First-principles data

D019 Ti$_3$In(0001), 7.1 Å slab by revPBE -> electronic DOS in a window of about ±0.2 eV centered on the Fermi energy 2.135 states/eV per atom
NbRh(110) [P4/mmm], 4.0 Å slab by optB88-vdW -> electronic DOS in a window of about ±0.2 eV centered on the Fermi energy 1.203 states/eV per atom
Zr$_2$Ag, (001)-oriented slab, ca. 12 Å thick by PBEsol -> electronic DOS in a window of about ±0.2 eV centered on the Fermi energy 1.359 states/eV per atom
PbGeCSi [R3m] by PBEsol -> electronic DOS in a window of about ±0.2 eV centered on the Fermi energy 0.078 states/eV per atom
Au, (111)-oriented slab, thickness of about 13 Å, with substitution of the outermost Au by Ti by PBEsol (remark: doubtful) -> electronic DOS in a window of about ±0.2 eV centered on the Fermi energy 0.715 states/eV per atom
Ni2GaSb [Pmn21] by PBE -> electronic DOS in a window of about ±0.2 eV centered on the Fermi energy 0.314 states/eV per atom
TiZrCN(110) [P4/mmm], 9.0 Å slab by r2SCAN+rVV10 -> electronic DOS in a window of about ±0.2 eV centered on the Fermi energy 0.260 states/eV per atom
RuNiAl$_2$(110) [P4/mmm], 8.4 Å slab by PBEsol -> electronic DOS in a window of about ±0.2 eV centered on the Fermi energy 0.550 states/eV per atom
CoNi$_2$Cu(110) [P4mm], 3.5 Å slab by PBE -> electronic DOS in a window of about ±0.2 eV centered on the Fermi energy 1.483 states/eV per atom, near-E$_F$ spin polarization -77.08 %, maximum spin magnetic moment on a single atom 1.880 μ_B
NbSSe [R3m], atomically thin sheet, 4-layer slab by LDA -> electronic DOS in a window of about ±0.2 eV centered on the Fermi energy 0.894 states/eV per atom
CrTiHfN$_3$(110) [I4mm], 4.3 Å slab by LDA -> electronic DOS in a window of about ±0.2 eV centered on the Fermi energy 0.355 states/eV per atom, near-E$_F$ spin polarization -20.88 %, maximum spin magnetic moment on a single atom 1.610 μ_B
V$_3$Ga [Cmmm] by PW91 -> electronic DOS in a window of about ±0.2 eV centered on the Fermi energy 1.137 states/eV per atom, mean Fermi speed 2.823 10⁵ m/s
CoNiSi$_4$(11$\bar{2}$0) [R$\bar{3}$m], 3.8 Å slab by PBEsol -> electronic DOS in a window of about ±0.2 eV centered on the Fermi energy 0.495 states/eV per atom
PtNi$_2$Cu$_2$Al$_5$ [P3m1] by SCAN -> electronic DOS in a window of about ±0.2 eV centered on the Fermi energy 0.302 states/eV per atom
NaCl-type LuBi(001), 15.6 Å slab by revPBE+D3(BJ) -> electronic DOS in a window of about ±0.2 eV centered on the Fermi energy 0.125 states/eV per atom
TiNbO$_4$ [Cmmm] by PBE -> electronic DOS in a window of about ±0.2 eV centered on the Fermi energy 0.568 states/eV per atom
La2Ni2In [P4/mbm], (101) surface, 6.9 Å film by r2SCAN -> electronic DOS in a window of about ±0.2 eV centered on the Fermi energy 0.626 states/eV per atom
L10 NiFe(101), 8.2 Å slab by PBE -> electronic DOS in a window of about ±0.2 eV centered on the Fermi energy 0.916 states/eV per atom, near-E$_F$ spin polarization -65.18 %, maximum spin magnetic moment on a single atom 2.819 μ_B
ordered NiGe$_{0.5}$Si$_{0.5}$, (100)-oriented slab, thickness of about 9 Å, with substitution of the outermost Ge by Pt by PBEsol -> electronic DOS in a window of about ±0.2 eV centered on the Fermi energy 0.495 states/eV per atom
PtNiGeSi [P21/m], (010) surface, 7.2 Å film by r2SCAN -> electronic DOS in a window of about ±0.2 eV centered on the Fermi energy 0.509 states/eV per atom
HfOTe [P3m1] by PBEsol -> electronic DOS in a window of about ±0.2 eV centered on the Fermi energy 0.350 states/eV per atom, mean Fermi speed 3.288 10⁵ m/s
L21 LaCu$_2$In(110), 9.6 Å slab by PBE+D4 -> electronic DOS in a window of about ±0.2 eV centered on the Fermi energy 0.707 states/eV per atom
BaPtSi$_3$(100) [I4mm], 6.6 Å slab by PBEsol (remark: doubtful) -> electronic DOS in a window of about ±0.2 eV centered on the Fermi energy 0.525 states/eV per atom
TiNbSi$_4$ [F222] by PW91 -> electronic DOS in a window of about ±0.2 eV centered on the Fermi energy 0.257 states/eV per atom